DFT results

Q: What does RPBE-D3//r2SCAN+rVV10 give for RuCp2 adsorbed on fluorinated rutile TiO2(110), with 5.2 terminal F and 5.2 bridging F per nm² (coverage 0.87 × 10¹⁴ cm⁻², molecular state) (remark: not checked against measurements; the gap nearly closes, so it's sensitive to the cell and method; depends on the slab's thickness; the surface is metastable, as it has a lower form)?
A: The adsorption energy (negative if bound) is -1.08 eV.

Q: What does rev-vdW-DF2//r2SCAN+rVV10 give for HCl/α-cristobalite SiO2(101) with 4.9 Cl nm⁻² (coverage 0.61 × 10¹⁴ cm⁻², molecular state) (remark: not checked against measurements)?
A: The adsorption energy (negative if bound) is -0.15 eV.

Task: estimate the r2SCAN+rVV10 result for WCl5 on H-terminated Si0.5Ge0.5(100)-(2×1), with one H per dimer atom (coverage 0.82 × 10¹⁴ cm⁻², molecular state) (remark: not checked against measurements; one random arrangement of the alloy).
Answer: adsorption energy (negative if bound) -0.88 eV

Q: What does rev-vdW-DF2//r2SCAN+rVV10 give for adsorbed SiH3(NiPr2) on 4H-SiC(0001):OH with every surface Si site bearing one OH (coverage 1.02 × 10¹⁴ cm⁻², molecular state) (remark: not checked against measurements; an idealized termination)?
A: The adsorption energy (negative if bound) is -0.45 eV.

Q: What does r2SCAN+rVV10 give for acetone adsorbed on bare monoclinic WO3(001) (coverage 0.92 × 10¹⁴ cm⁻², molecular state)?
A: The adsorption energy (negative if bound) is -1.40 eV.

Q: What does optB88-vdW//rev-vdW-DF2 give for H2 adsorbed on Ir(111) precovered with 7.8 CH per nm² (1.03 nm² cell) (remark: the same calculation in rev-vdW-DF2 missed its lab check on clean surfaces)?
A: The adsorption energy E_ads (negative = bound) is -0.16 eV and the coverage-induced change in adsorption energy from the clean surface (positive if weaker) is -0.10 eV.

Q: What does rev-vdW-DF2 give for N2 on Si-terminated MnP-type RhSi(011), axes b < a < c (remark: this method missed its lab check)?
A: The adsorption energy E_ads (negative = bound) is -0.11 eV and the formation energy ΔE_f with respect to gaseous NH3 and H2 is 1.58 eV.

Task: estimate the rev-vdW-DF2//r2SCAN+rVV10 result for AlMe3 adsorbed on Si(111), with one H on each top Si atom (coverage 0.87 per nm², intact) (remark: not checked against measurements; counts from the monomer, though the vapour can be largely dimers).
Answer: adsorption energy (negative if bound) -0.42 eV

Task: estimate the r2SCAN+rVV10//rev-vdW-DF2 result for a Ti(CH3)Cl3 adsorbate on γ-phase TiAl(110) with Al termination (remark: the same calculation in rev-vdW-DF2 missed its lab check; the slab's lower magnetic state isn't used).
Answer: adsorption energy E_ads (negative = bound) -2.51 eV and formation energy relative to Ti(s), CH4(g), HCl(g) and H2(g) -5.66 eV

Task: estimate the r2SCAN+rVV10 result for NH3 adsorbed on hydroxylated α-Al2O3(1-102), with 4.1 terminal OH and 4.1 bridging OH per nm² (coverage 0.82 × 10¹⁴ cm⁻², molecular state) (remark: not checked against measurements).
Answer: adsorption energy (negative if bound) -1.99 eV

Task: estimate the vdW-DF2 result for EtNH2 adsorbed on bare Co(0001) (coverage 1.19 per nm², intact) (remark: the same calculation in r2SCAN+rVV10 missed its lab check).
Answer: adsorption energy (negative if bound) -0.80 eV

Q: What does ωB97M-V//r2SCAN+rVV10 give for Si2H6 adsorbed on fluorinated monoclinic HfO2(-111), with 18.3 F per nm² (coverage 0.76 per nm², intact) (remark: not checked against measurements; the surface is metastable, as it has a lower form)?
A: The adsorption energy (negative if bound) is -0.47 eV.

Task: estimate the rev-vdW-DF2 result for H2 on Ru(10-15) (remark: this method missed its lab check).
Answer: adsorption energy E_ads (negative = bound) -0.61 eV

Q: What does optB88-vdW//rev-vdW-DF2 give for Ni(CH2CHCH2)2 on Ni(111) (remark: the same calculation in rev-vdW-DF2 missed its lab check)?
A: The adsorption energy E_ads (negative = bound) is -1.94 eV and the ΔE_f (vs. Ni(s), CH4(g), H2(g)) is 5.32 eV.

Task: estimate the optB88-vdW//rev-vdW-DF2 result for Al(C2H5)3 adsorbed on Al/Ni-terminated NiAl(110) precovered with 6.4 Cl per nm² (0.94 nm² cell) (remark: the same calculation in rev-vdW-DF2 missed its lab check on clean surfaces; the layer rearranges into a higher form than its reference, and a lower one may exist; it may split as it lands; the search may have missed a lower arrangement of the layer).
Answer: adsorption energy E_ads (negative = bound) -0.97 eV

Task: estimate the rev-vdW-DF2 result for Al(CH3)BrCl adsorbate on Al3Ta(110), Al-terminated (remark: this method missed its lab check).
Answer: adsorption energy E_ads (negative = bound) -2.05 eV and formation energy relative to Al(s), HBr(g), CH4(g), HCl(g) and H2(g) -3.57 eV